At the PBE0-D3(BJ) level, the gas-phase reaction Cd(NEt2)2 → CdH(NEt2) + EtN=CHMe (remark: not checked against measurements) shows a molar enthalpy of reaction, Δ_rH_m, at 298 K of 62.2 kJ mol⁻¹ and an entropy of reaction, ΔS_rxn (T = 298 K, P = 1 bar) of 176 J/(mol K).

According to transition-state theory on rev-vdW-DF2//r2SCAN+rVV10, the reaction butanal → C4H7O* + H* (by C-H scission) on H/O/TiN(111) with a full O layer on the next-layer N sites and an H:O ratio of 1:3, H sitting on O (surface cell area 0.93 nm², p = 10 Pa) (remark: this method missed its lab check on sticking probabilities; a by-product's leaving isn't counted; a lower path may exist; the product can fall back, so it assumes a further step that takes 1 s; with estimated vibrations) has a log10 of the net turnover frequency in s⁻¹ at 150 °C, neglecting competing reactions of -39.5, a log10 of the net turnover frequency in s⁻¹ at 250 °C, neglecting competing reactions of -34.8, a log10 of the net turnover frequency in s⁻¹ at 350 °C, neglecting competing reactions of -31.6 and a log10 of the net turnover frequency in s⁻¹ at 450 °C, neglecting competing reactions of -29.3.

At the PBEsol ΔSCF on r2SCAN+rVV10 geometries level, a surface Ru atom (bonded to 9 Ru, and to N of the adsorbate; 0.1 Å above the adsorbate-free surface's top heavy atom; one of 2 alike) beside intact adsorbed N2O on Ru(0001) (clean surface) (surface coverage 0.99 nm⁻²) (remark: at best metastable, as a reacted form is lower) shows a Ru 3d5/2 core-electron binding energy (CEBE) from E_F on a scale anchored to one measured line of 279.84 eV and an E_B(Ru 3d5/2) − E_B(substrate Ru 3d5/2) of -0.15 eV.

According to r2SCAN meta-GGA, a palladium-for-aluminum substitution in B2 ruthenium aluminide (remark: not checked against measurements) has a relaxation volume ΔV_rel of 2.7 Å3, a dE_f/dε for biaxial strain in the (001) plane, tension positive of -40 meV/% and a strain derivative of the defect formation energy under uniaxial tension along [100] of -14 meV/%.

At the transition-state theory with Eckart tunneling on r2SCAN-D4//ωB97X-D3(BJ) level, the homogeneous gas-phase protolytic reaction between Al(CH3)3 and CH3OH producing Al(CH3O)(CH3)2 and CH4 (remark: the same calculation in ωB97M-V missed its lab check on rates; overstated, as the saddle lies below the reactants) shows a log10(k_∞/cm³ molecule⁻¹ s⁻¹) at 100 °C of -9.6, a log10(k_∞/cm³ molecule⁻¹ s⁻¹) at 200 °C of -10.2, a log10(k_∞/cm³ molecule⁻¹ s⁻¹) at 300 °C of -10.7 and a log10(k_∞/cm³ molecule⁻¹ s⁻¹) at 400 °C of -11.1.

According to r2SCAN meta-GGA, Rh (Fm-3m) (in compression along [100], other stresses relaxed) (remark: past the first instability in r2SCAN) has a lateral strain ε_lat normal to the plane containing the load axis and [010] at 12% longitudinal compressive strain of 5.4 %, a lateral strain ε_lat normal to the plane containing the load axis and [010] at 13% longitudinal compressive strain of 6.1 % and a lateral strain ε_lat normal to the plane containing the load axis and [010] at 14% longitudinal compressive strain of 6.9 %.

At the transition-state theory on r2SCAN+rVV10 level, the reaction MoOCl4 → MoOCl3* + Cl* at a full inhibitor layer of (dimethylamino)trimethylsilane (bound by SiMe3(NMe2) → SiC5H14N* + ½ H2; 2.0 per nm²), less one molecule per cell, on bare Mo(110) slab (surface cell area 1.54 nm², p = 10 Pa) (remark: not checked against measurements; an upper limit; with estimated vibrations) shows a log10 of the net turnover frequency in s⁻¹ at 250 °C, neglecting competing reactions of 4.2, a log10 of the net turnover frequency in s⁻¹ at 400 °C, neglecting competing reactions of 4.1 and a log10 of the net turnover frequency in s⁻¹ at 550 °C, neglecting competing reactions of 4.1.

At the HSE06 hybrid DFT level, the (-121)-oriented twin boundary within monoclinic HfO2 (remark: not checked against measurements) shows a work of separation, W_sep of 1.69 J m⁻².

According to HSE06 (relaxed in HSE06), the Cl_O defect in amorphous Ga2O3 (in place of an O atom that had three Ga nearest neighbors at 1.81, 1.87 and 1.92 Å) (remark: a learned potential made the glass; not checked against measurements; one site in one model) has a charge-state transition level (1+/1−) under the CBM of 0.07 eV.

At the RPBE//rev-vdW-DF2 level, COH* → OH* + C* on Ir(211) (remark: not checked against measurements) shows an energy of reaction with all species adsorbed separately of 0.10 eV.

At the r2SCAN ΔSCF level, a carbon-for-silicon substitution paired with a hafnium-for-silicon substitution in low quartz (silica) (charge 0, atom: C with 4 O at 1.36 to 1.41 Å, part of the defect) (remark: such values missed their lab check) shows a C 1s core-level binding energy shift relative to substitutional C on the Si site in charge state 0 of -0.55 eV, a C 1s BE shift due to initial-state effects, relative to the C-on-Si defect at q = 0 of -0.47 eV and a final-state component of the C 1s CLS (vs. C_Si with q = 0) of -0.08 eV.

At the DFT (PBEsol) level, Au2ScAl (Fm-3m) (remark: not checked against measurements; the lattice has imaginary phonons at 295 K in one or more functionals) shows a ballistic conductance per unit area across the (001) plane of 0.702 ×10¹⁵ S/m², a ballistic conductance per unit area across the (110) plane of 0.731 ×10¹⁵ S/m², a ballistic conductance per unit area across the (111) plane of 0.778 ×10¹⁵ S/m² and an orientation-averaged ballistic conductance per unit area of 0.738 ×10¹⁵ S/m².